DFT results

ordered W<sub>0.6</sub>Mo<sub>0.4</sub>(010) slab (Fmmm, #69), thickness t = 4.5 Å | DFT-PBE | electronic DOS in a window of about ±0.2 eV centered on the Fermi energy 1.062 states/eV per atom